- NiCu2Au2 (C2/m): r2SCAN mean Bader charge (Ni) 0.23 e, mean Bader charge (Cu) 0.28 e, mean Bader charge (Au) -0.39 e